Computed values

VW6O12 (R-3) by r²SCAN → enthalpy of formation -2.05 eV per atom
MgBe2O3 (Imm2) by HSE → enthalpy of formation -2.72 eV per atom
NiAs-type NiTe by r2SCAN+rVV10 → enthalpy of formation -0.17 eV per atom; vs measured: formation enthalpy = -37.6 kJ/mol (NiAs type, 298 K)
trigonal Tc2SnO8 (#147) by vdW-DF3-opt2 → enthalpy of formation -1.48 eV per atom
orthorhombic Ga3Pt2Ge (#62) by r²SCAN → enthalpy of formation -0.56 eV per atom
hexagonal In4Se3S (#186) by r2SCAN+rVV10 → enthalpy of formation -0.66 eV per atom
MgMnNi4Ge2 (Fd-3m) by r²SCAN → enthalpy of formation -0.27 eV per atom
tetragonal Al8Cu3Mg2Ge2 (#139) by r²SCAN → enthalpy of formation -0.17 eV per atom
Tm2GaAs2 (P4/nmm) by r²SCAN → enthalpy of formation -1.28 eV per atom
orthorhombic Re2KCs3N6 (#36) by r²SCAN → enthalpy of formation -0.48 eV per atom
Y6Ga2O (P21/c) by r²SCAN → enthalpy of formation -1.03 eV per atom
CdInGeAsSeCl2 (P3m1) by r²SCAN → enthalpy of formation -0.77 eV per atom
tetragonal Al2GeTe (#122) by r²SCAN → enthalpy of formation -0.27 eV per atom
cubic AgRhY2 (#225) by GGA-PBEsol → enthalpy of formation -0.56 eV per atom
fluorite-type NiSi2 by r²SCAN → enthalpy of formation -0.35 eV per atom; vs measured: formation enthalpy = -20.7 kcal/mol (CaF2 type)
trigonal AlSi8C8N (#156) by r2SCAN+rVV10 → enthalpy of formation -0.46 eV per atom